First-principles data

r²SCAN gives a (010)-oriented surface of KNaPdS₂ (space group Cmc2₁) (11.0 Å film) a surface energy of 0.57 J/m².
r²SCAN gives a (101̄0)-oriented surface of CoNiAs (space group P6̄2m) (10.4 Å film) a surface energy of 1.56 J/m².
optB88-vdW gives a (110)-oriented surface of PtAuAgZn (space group P4mm) (8.1 Å film) (remark: doubtful: it includes the strain energy of another functional's geometry) a surface energy of 1.48 J/m².
PET-OMat-S (machine-learned potential) predicts that a (100)-oriented surface of Cs₂PtHgBr₆ (space group I4/mmm) (11.7 Å film) has a surface energy of 0.08 J/m².
vdW-DF3-opt2 predicts that the (001) surface of TiNb5Mo6 (space group Immm) (20.3 Å film) (remark: doubtful: it includes the strain energy of another functional's geometry) has a surface energy of 2.80 J/m².
LDA gives a (010)-oriented surface of CuP₄ (space group P2₁/c) (9.7 Å film) (remark: doubtful: it includes the strain energy of another functional's geometry) a surface energy of 0.76 J/m².
r2SCAN+SOC gives the (10-10) surface of La2Rh3Zn (space group P63/mmc) (4.8 Å film) (remark: doubtful: it includes the strain energy of another functional's geometry) a surface energy of 1.28 J/m².
SevenNet-0 (machine-learned potential) predicts that a (100)-oriented surface of TaCo₂Ni (space group I4̄m2) (3.6 Å film) has a surface energy of 2.29 J/m².
r²SCAN gives a (100)-oriented surface of Ta₆WC₇ (space group C2/m) (9.8 Å film) a surface energy of 2.20 J/m².
PBEsol predicts that a (0001)-oriented surface of RhCu₂ (space group P3̄m1) (12.5 Å film) has a surface energy of 1.87 J/m².
SevenNet-0 (machine-learned potential) gives the (010) surface of SrMg2CrN4 (space group Pmn21) (11.2 Å film) a surface energy of 0.75 J/m².
PET-OMat-S (machine-learned potential) predicts that a (010)-oriented surface of CoNi₅Zn₆ (space group Cmmm) (11.6 Å film) has a surface energy of 1.52 J/m².
HSE06 gives a (112̄0)-oriented surface of CoNiCu₂ (space group R3m) (7.4 Å film) (remark: doubtful: it includes the strain energy of another functional's geometry) a surface energy of 1.49 J/m².
r²SCAN predicts that a (001)-oriented surface of CsVS₂ (space group C2/c) (10.3 Å film) has a surface energy of 0.54 J/m².
rigid-ion Morse (force field) predicts that a (010)-oriented surface of magnesium orthosilicate (Mg₂SiO₄) (space group Fddd) (7.0 Å film) has a surface energy of 1.13 J/m².
LDA predicts that the (100) surface of Ba4PBiO (space group I4mm) (5.1 Å film) (remark: doubtful: it includes the strain energy of another functional's geometry) has a surface energy of 0.56 J/m².